First-principles data

Al4B3As7 (space group Imm2) by GGA-PBEsol (remark: doubtful) => m_e* 0.29 mₑ